Calculated properties

- thermal ALD of Ni2Al3 on Al-terminated Ni2Al3(10-11) from Ni(tmeda)Cl2, then AlI3, then H2, doses: 10 Pa for 2 s then 100 Pa for 10 s then 100 Pa for 10 s, with 5 s purges, tmeda: tetramethylethylenediamine: a mean-field microkinetic model on rev-vdW-DF2 (worse than guessing on published processes) (remark: this model missed its lab check; the precursor already loosens a ligand as it lands; the model has no sink for the precursor's carbon, so any that stays limits growth; no growth of Ni2Al3; that may be false, as this functional puts deposition too far uphill) net number of Al atoms deposited per unit area per cycle at 100 °C 0.00 atoms/nm², net number of Ni atoms deposited per unit area per cycle at 100 °C 0.00 atoms/nm², net number of Al atoms deposited per unit area per cycle at 400 °C 0.024 atoms/nm², net number of Ni atoms deposited per unit area per cycle at 400 °C 0.10 atoms/nm²